DFT results

magnesium manganese fluoride MgMnF5 in C2/c, #15
functional: r²SCAN+U
energy of formation: -3.14 eV per atom

kesterite-type Cu2ZnGeS4
functional: r²SCAN+rVV10
energy of formation: -0.57 eV per atom

perovskite SrBiO3
functional: r²SCAN
energy of formation: -2.00 eV per atom

copper mercury gallium sulfide CuHg2GaS4 in I-42m, #121
functional: r²SCAN
energy of formation: -0.44 eV per atom

NaCaP in F-43m
functional: r²SCAN
energy of formation: -1.00 eV per atom

Pd6CuTe in C2/m
functional: r²SCAN
energy of formation: -0.16 eV per atom

hafnium zinc boride Hf2ZnB2 in P-6m2, #187
functional: r²SCAN
energy of formation: -0.64 eV per atom

thallium sulfide Tl3S2 in P21/m, #11
functional: r²SCAN+rVV10
energy of formation: -0.34 eV per atom

potassium lithium iron oxide KLi2FeO3 in Cmcm, #63
functional: r²SCAN+U
energy of formation: -1.84 eV per atom

CsCl-type TiBe
functional: GGA-PBEsol
energy of formation: -0.14 eV per atom

Fe2P2O7 in P-1
functional: r²SCAN+U
energy of formation: -2.23 eV per atom

bismuth indium selenide Bi3InSe6 in Pm, #6
functional: r²SCAN+rVV10
energy of formation: -0.49 eV per atom

calcium platinum germanide CaPtGe in Pnma, #62
functional: r²SCAN
energy of formation: -0.99 eV per atom

lithium titanium oxide Li4TiO4 in Cmcm, #63
functional: r²SCAN
energy of formation: -2.59 eV per atom

CsCl-type CaPd in Pm-3m, #221
functional: r²SCAN
energy of formation: -0.66 eV per atom

Na2MgH4 in I4/mmm
functional: r²SCAN+rVV10
energy of formation: -0.30 eV per atom